Calculated properties

- BaMo2WSe3 in P21/m: optPBE-vdW formation enthalpy -0.78 eV per atom
- D019 Mg3Y in P63/mmc, neutral Mg interstitial, 24-atom cell: DFT (LDA) density of states within about 0.4 eV of the Fermi energy 0.678 states/eV per atom